Task: estimate the r²SCAN+rVV10 result for dicarbonyl(cyclopentadienyl)(ethyl)ruthenium adsorbed on bare C54-TiSi2(001) slab (1.57 nm² cell) (remark: includes a rearrangement of the surface; the adsorbed molecule has a nearly broken bond; the slab has a lower form).
Answer: shortest distance from the molecule's C to the surface's Si 1.86 Å, shortest distance from the molecule's O to the surface's Si 1.79 Å, shortest distance from the molecule's C to the surface's Ti 2.16 Å, elongation of the molecule's most stretched C-O bond on adsorption 28 % and net Bader charge of the adsorbed molecule -4.56 e